Simulation summary

diamond-cubic germanium, vanadium substitutional, at the measured lattice, charge -1, spin 1, about Td symmetry, nucleus: Ge with 3 Ge at 2.44 Å and 1 V at 2.47 Å, 2.47 Å from the atom with the most spin, mean of 4 alike; HSE06 (remark: the isotropic part lacks core polarization); smallest-magnitude principal value of the ⁷³Ge hyperfine tensor 25.4 MHz; germanium-73 hyperfine tensor eigenvalue with the middle absolute value 25.4 MHz; principal ⁷³Ge HFCC of greatest magnitude 28.8 MHz